| Compound | Space group | Case | Theory | Remark | Result |
|---|---|---|---|---|---|
| rutile GeO2 | P42/mnm | interstitial H, charge +1, Cs symmetry | r2SCAN | - | length of the defect's H-O bond 0.990 Å; H···O distance from the defect H atom to the nearest acceptor it points toward 1.925 Å; total spin magnetic moment 0 Bohr magnetons |
| amorphous oxide with a metal composition of In:Ga:Zn = 2:1:3 | - | O atom (neighbours Zn at 1.93 Å (which has 4 O), Ga at 1.96 Å (6 O), In at 2.16 Å (4 O), Ga at 2.24 Å (5 O); 4.01 Å from the defect) at an O vacancy holding one H (charge 0; as H on metal; the missing O was bonded to 2 In, 1 Ga and 1 Zn; nearest metals Zn at 2.1 Å, In at 2.2 Å, In at 2.2 Å, Ga at 2.2 Å and Zn at 3.4 Å) | LAK on r²SCAN geometries | a learned potential made the glass; this form is never the stable one in HSE06 | integrated s spin density within the atom's PAW sphere 0.004 electrons; p-orbital spin population in the atom's PAW sphere 0.083 electrons |
| SiBr$_3$CH$_3$* on Si-terminated TiSi$_2$(021) (C49 phase, cell with a < c < b) | - | - | rev-vdW-DF2 | this method missed its lab check on binding energies | harmonic-oscillator adsorption free energy at 10 Pa, 200 °C 0.85 eV; harmonic-oscillator adsorption free energy at 10 Pa, 300 °C 1.10 eV; harmonic-oscillator adsorption free energy at 10 Pa, 400 °C 1.36 eV |
| gas-phase dissociative electron attachment e⁻ + SnH(OMe)3 → SnH(OMe)2 + OCH3⁻ | - | - | ωB97M-V//ωB97X-D3(BJ) | not checked against measurements | thermochemical threshold at 0 K 1.76 eV |